compound; space group; case; method; remark; 300 K average hole mobility in the plane of the applied strain [cm² V⁻¹ s⁻¹]
BeCN2; I-4m2; +4.5% biaxial strain parallel to (001); PBEsol on HSE06 bands + SOC; doubtful; 44.48
ordered AlP0.5Sb0.5; P-4m2; +2% biaxial strain parallel to (110); PBEsol on HSE06 bands + SOC; doubtful; 618.6